Calculated properties

Calculations on BNbSi2 (#160) (at 8 GPa) with rev-vdW-DF2 yield an average DOS within approximately ±0.2 eV of the Fermi level of 0.415 states/eV per atom and a Fermi-surface average of vF of 5.380 10⁵ m/s. Calculations on a freestanding sheet of ReMoS4 (+1.6% uniaxial strain in its plane, at right angles to a shortest lattice vector, other dimensions held) with DFT-PBEsol yield an average DOS within approximately ±0.2 eV of the Fermi level of 0.496 states/eV per atom, an E(ε) − E(0) of 1.820 meV/atom and a 2D uniaxial stress σ (positive in tension) of 1.448 N/m. With WC, we obtain for PbTiS3 (#221) (at 6 GPa) an average DOS within approximately ±0.2 eV of the Fermi level of 0.311 states/eV per atom. Experimentally, unstrained CoPd (phase not stated) has an ordered moment of 1.97 μB (for Co, neutron diffraction). Calculations on CoPd (#166) (-1.5% uniaxial strain along [0001], other dimensions held) with RPBE yield an average DOS within approximately ±0.2 eV of the Fermi level of 1.067 states/eV per atom, a Fermi-surface average of vF of 3.574 10⁵ m/s, a spin polarization near EF of -75.30 % and a maximum atom-resolved spin moment of 1.892 μB. With revTPSS, we obtain for Al3Ni2 (#123) (on the lattice of Fe3Ni2) an average DOS within approximately ±0.2 eV of the Fermi level of 0.377 states/eV per atom. With PW91, we obtain for CoNi2Si6 (#139) an average DOS within approximately ±0.2 eV of the Fermi level of 0.174 states/eV per atom. Experimentally, Ge (Fd-3m) has a shear modulus of 55.7 GPa (isotropic average) and a Young's modulus of 128 GPa. With DFT (LDA), we obtain for simple cubic Ge an average DOS within approximately ±0.2 eV of the Fermi level of 0.453 states/eV per atom, a Fermi-surface average of vF of 14.54 10⁵ m/s, a VRH shear modulus G of 25.52 GPa, an E_VRH of 69.07 GPa, an elastic stiffness constant C11 of 170.2 GPa and an elastic stiffness constant C12 of 32.42 GPa. With DFT-PBE, we obtain for NbN (#225) an average DOS within approximately ±0.2 eV of the Fermi level of 0.465 states/eV per atom and a Fermi-surface average of vF of 8.381 10⁵ m/s. With DFT-r2SCAN, we obtain for CdZnAsF (P-6m2) (at 6 GPa) an average DOS within approximately ±0.2 eV of the Fermi level of 0.065 states/eV per atom. Calculations on Ga2Al2N3Sb (#6) (-2.25% biaxial strain in the (001) plane) with DFT-r2SCAN yield an average DOS within approximately ±0.2 eV of the Fermi level of 0.080 states/eV per atom. With DFT-PBEsol, we obtain for Mn3FeNi4 (P4/mmm) (-2% biaxial strain in the (001) plane) an average DOS within approximately ±0.2 eV of the Fermi level of 0.902 states/eV per atom, a spin polarization near EF of -18.06 %, a maximum atom-resolved spin moment of 3.338 μB, an E(ε) − E(0) of 1.718 meV/atom and a direction-averaged in-plane stress σip (positive for tension) of -1.028 GPa. Calculations on CoCu3Al5 (#10) (at 2 GPa) with DFT-PBEsol yield an average DOS within approximately ±0.2 eV of the Fermi level of 0.437 states/eV per atom and a spin polarization near EF of -10.66 %. Calculations on MoP (#187) (at 10 GPa) with rSCAN yield an average DOS within approximately ±0.2 eV of the Fermi level of 0.350 states/eV per atom and a Fermi-surface average of vF of 6.716 10⁵ m/s. With DFT-PBEsol, we obtain for Si5C3Ge2 (#119) (+1.2% uniaxial strain along [001]) an average DOS within approximately ±0.2 eV of the Fermi level of 0.230 states/eV per atom and a uniaxial normal stress (compression negative) of 2.045 GPa. Calculations on ZrPt3Si3Ge (#6) with DFT-r2SCAN yield an average DOS within approximately ±0.2 eV of the Fermi level of 0.415 states/eV per atom. With AM05, we obtain for Nb2C (P-3m1) an average DOS within approximately ±0.2 eV of the Fermi level of 0.481 states/eV per atom and a Fermi-surface average of vF of 3.012 10⁵ m/s. With WC, we obtain for a sheet of LuTaS2Se2 (-0.5% biaxial strain in its plane) an average DOS within approximately ±0.2 eV of the Fermi level of 0.144 states/eV per atom. With DFT (LDA), we obtain for TaRuIrCo (#47) (+1.6% uniaxial strain along [100]) an average DOS within approximately ±0.2 eV of the Fermi level of 0.810 states/eV per atom, a Fermi-surface average of vF of 4.180 10⁵ m/s, an E(ε) − E(0) of 2.674 meV/atom and a uniaxial normal stress (compression negative) of 4.172 GPa. Calculations on Ti3Nb2N5 (R-3m) (+3.6% shear strain between [11-20] and [0001]) with DFT-PBEsol yield an average DOS within approximately ±0.2 eV of the Fermi level of 0.405 states/eV per atom. In experiments on MnAl (τ, P4/mmm), the ordered moment is 1.94 μB (for Mn). Calculations on MnAl (P4/mmm) with DFT (LDA) yield an average DOS within approximately ±0.2 eV of the Fermi level of 0.604 states/eV per atom, a Fermi-surface average of vF of 4.394 10⁵ m/s, a spin polarization near EF of -38.82 % and a maximum atom-resolved spin moment of 2.152 μB. With DFT (LDA), we obtain for AgPd3Zn4 (R-3m) an average DOS within approximately ±0.2 eV of the Fermi level of 0.375 states/eV per atom. With vdW-DF-cx, we obtain for TiGa3O6 (#146) (on the lattice of TiIn3O6) an average DOS within approximately ±0.2 eV of the Fermi level of 0.204 states/eV per atom. Calculations on SnZnSe2 (P4mm) with DFT (LDA) yield an average DOS within approximately ±0.2 eV of the Fermi level of 0.296 states/eV per atom and a Fermi-surface average of vF of 4.981 10⁵ m/s. Calculations on VZn3 (#221) (-4.5% biaxial strain in the (001) plane) with DFT (LDA) yield an average DOS within approximately ±0.2 eV of the Fermi level of 0.447 states/eV per atom, a Fermi-surface average of vF of 3.823 10⁵ m/s, an E(ε) − E(0) of 45.33 meV/atom and a direction-averaged in-plane stress σip (positive for tension) of -13.72 GPa. Calculations on Zr4GaAlC2 (#187) with DFT-PBEsol yield an average DOS within approximately ±0.2 eV of the Fermi level of 0.343 states/eV per atom. Calculations on PbCo2ZrO6 (P4/mmm) with DFT-PBE yield an average DOS within approximately ±0.2 eV of the Fermi level of 0.473 states/eV per atom and a spin polarization near EF of -29.60 %. With DFT-PBEsol, we obtain for MoAg (#65) (+2% uniaxial strain along [001], other dimensions held) an average DOS within approximately ±0.2 eV of the Fermi level of 0.739 states/eV per atom. With DFT-PBEsol, we obtain for fluorite-type PtGa2 (#225) an average DOS within approximately ±0.2 eV of the Fermi level of 0.375 states/eV per atom, a Fermi-surface average of vF of 10.72 10⁵ m/s, a VRH shear modulus G of 24.02 GPa, an E_VRH of 67.93 GPa, an elastic stiffness constant C11 of 155.1 GPa and an elastic stiffness constant C12 of 120.8 GPa. Calculations on TaVCo6 (#187) with WC+SOC yield an average DOS within approximately ±0.2 eV of the Fermi level of 0.919 states/eV per atom. Calculations on RuIr (P4/mmm) (+1.5% shear strain between [001] and [110]) with DFT-PBE yield an average DOS within approximately ±0.2 eV of the Fermi level of 0.939 states/eV per atom, a Fermi-surface average of vF of 6.660 10⁵ m/s, an E(ε) − E(0) of 2.706 meV/atom and a shear component of the stress tensor of 4.071 GPa. Calculations on WNb3Mo2C3 (#156) with DFT-PBE yield an average DOS within approximately ±0.2 eV of the Fermi level of 0.379 states/eV per atom. With PW91, we obtain for TaSi2 (#191) (remark: doubtful) an average DOS within approximately ±0.2 eV of the Fermi level of 0.398 states/eV per atom and a Fermi-surface average of vF of 9.070 10⁵ m/s.